Calculated properties

1. bare monoclinic HfO2(-111), Cl atom (in Cl3Ge; bonded to Ge) of reacted GeCl4 (split into Cl3Ge (on Hf and O) and Cl (on Hf)), coverage 0.76 per nm²: PBEsol ΔSCF on r2SCAN+rVV10 geometries (remark: its lab check passed, but had no case like this; other products may be lower) core-level Cl 2p3/2 binding energy (from the vacuum level of the adsorbate-free surface, calibrated to one measured line) 205.59 eV
2. bare α-quartz SiO2(0001), closed by siloxane bridges, Cl atom (bonded to Si of the surface) of the adsorbed product of the step HfCl4 → HfCl3* + Cl*, adsorbate coverage of 0.70 per nm²: r2SCAN ΔSCF on r2SCAN+rVV10 geometries (remark: its lab check passed, but had no case like this; the product may have lower forms) core-level Cl 2p3/2 binding energy (from the vacuum level of the adsorbate-free surface, calibrated to one measured line) 205.62 eV